Simulation summary

crystal  space group  case  theory  remark  result
m-HfO2  -  point defect Li_i, net spin 0 μB at charge +1 and 1 μB at charge 0  r²SCAN  one charge is never the lowest (negative U); such values missed their lab check  relaxation energy (charge +1, from the geometry of charge 0) 0.83 eV; Huang Rhys factor (charge +1, from the geometry of charge 0) 20; effective phonon energy (charge +1, along the +1/0 configuration coordinate) 33 meV; effective phonon energy (charge 0, along the +1/0 configuration coordinate) 24 meV
β-Si3N4  P6_3/m, no. 176  point defect Au_i, net spin 1 μB at charge -2 and 0 μB at charge -3  HSE  one charge is never the lowest (negative U); such values missed their lab check  relaxation energy (charge -2, from the geometry of charge -3) 1.02 eV; Huang Rhys factor (charge -2, from the geometry of charge -3) 16; effective phonon energy (charge -2, along the -2/-3 configuration coordinate) 57 meV; relaxation energy (charge -3, from the geometry of charge -2) 1.07 eV; Huang Rhys factor (charge -3, from the geometry of charge -2) 15; effective phonon energy (charge -3, along the -2/-3 configuration coordinate) 65 meV
α-quartz SiO2  P3221  P on O's site, net spin 0 μB at charge +5 and 1 μB at charge +4  HSE  it has rearranged away from the named sites; an unsure charge correction; such values missed their lab check  relaxation energy (charge +5, from the geometry of charge +4) 1.77 eV; relaxation energy (charge +4, from the geometry of charge +5) 2.95 eV
diamond cubic Si  Fd-3m  Pt on Si's site next to interstitial H, net spin 0 μB at charge +1 and 1 μB at charge 0  r²SCAN  such values missed their lab check  relaxation energy (charge +1, from the geometry of charge 0) 0.08 eV; Huang Rhys factor (charge +1, from the geometry of charge 0) 6.5; effective phonon energy (charge +1, along the +1/0 configuration coordinate) 13 meV; relaxation energy (charge 0, from the geometry of charge +1) 0.12 eV; Huang Rhys factor (charge 0, from the geometry of charge +1) 9.2; effective phonon energy (charge 0, along the +1/0 configuration coordinate) 13 meV